Computed values

HSE06 gives Co on Si's site in diamond cubic Si in Fd-3m (charge 0, spin 1/2, about C3v symmetry, nucleus: Si with 4 Si at 2.36 to 2.38 Å, 5.92 Å from the atom with the most spin, mean of 6 alike) (remark: not fully relaxed; may be spin-contaminated) a spin density integrated over the atom's Voronoi cell of -0.019 electrons, a s-orbital spin population in the atom's PAW sphere of -0.001 electrons, a site-projected net spin of p character (PAW sphere) of -0.009 electrons and a d contribution to the site's PAW-sphere spin magnetisation of -0.001 electrons.